Computed values

K3AlO3 (C2/m, No. 12)
functional: HSEsol
total magnetic moment per atom: 0.00 Bohr magnetons per atom

sigma-Ta11Al4
functional: r²SCAN
mean atomic volume: 17.3 A^3/atom

Ru5Ir (P-62m), (0001) surface
functional: r²SCAN
remark: on the Ru side of (0001), next to Ru
r2SCAN E_act for surface dissociation of N2 (gas-phase initial state): 0.73 eV
DFT-r2SCAN reaction barrier for N2 dissociation from the adsorbed molecular precursor: 1.48 eV
N2 dissociation TS energy (r2SCAN): 0.73 eV
dissociative chemisorption energy of N2 with fragments on neighbouring sites at the r²SCAN level: -2.10 eV

Zr2V4H (Cm, No. 8), no spin
functional: r²SCAN
calculated band gap: 0.00 eV

Mn2Pt5Ge (Pbam, No. 55)
functional: r²SCAN
mean atomic volume: 14.9 A^3/atom

Cu2CdSnTe2S2 (Fmm2)
functional: HSE
calculated band gap: 0.54 eV

Ti4ZnBi2 (I4/mcm, No. 140), (1 1 0) surface plane
functional: r²SCAN
adsorption energy of intact H2 (r²SCAN): -0.16 eV

chalcopyrite AgAlTe2, neutral v_Al center
functional: r²SCAN+rVV10
change in total cell magnetization due to one vacancy: 1.77 μB